Simulation summary

Calculations on the etch step (*N)2(*NH)SiF + HF(g) + NH3(g) → (*N)(*NH)SiF2 + *NH + NH3(g) (HF breaking the Si-N back bond (to *N), with NH3 as the proton's relay) on (0001) surface of β-Si3N4 terminated by OH (6.0 nm⁻²) and NH (6.0 nm⁻²) (1.50 nm² cell) with r2SCAN+rVV10 (remark: a proton is already shared or passed in the adsorbed state; the surface is metastable, as it has a lower form) yield a ZPE correction to Ea (adsorbed state → TS) of -0.04 eV and an E_coads(with ZPE) − E_coads(without ZPE) for both molecules before reaction of 0.18 eV.

Calculations on the reaction O-Ta(NMe2)4* → O-Ta(NMe2)2(NMeCH2)* + HNMe2 (hydrogen transfer between ligands; following O-H* + Ta(NMe2)5 → O-Ta(NMe2)4* + HNMe2; the grafted Ta is bonded to one O of the surface) on α-cristobalite SiO2(101) with 4.9 single silanols per nm² (1.63 nm² cell) with r2SCAN+rVV10 yield a zero-point energy correction to the activation energy of -0.14 eV and a zero-point correction to the reaction energy to the separated products of -0.05 eV.

With r2SCAN+rVV10, we obtain for the reaction Ge-H* + SiH2(NEt2)2 → Ge-SiH2(NEt2)* + HNEt2 (ligand exchange on a hydrogen-ended surface) on Ge(100)-(2×1), with one H on each dimer atom (1.28 nm² cell) a zero-point vibrational energy (ZPVE) correction to the barrier height, measured from the adsorbed state of 0.14 eV, a zero-point correction to ETS, with the separated reactants as the zero of energy of 0.15 eV, a zero-point energy correction to the adsorption energy before reaction of 0.00 eV and a zero-point vibrational energy (ZPVE) correction to the reaction energy between separated reactants and separated products of 0.08 eV.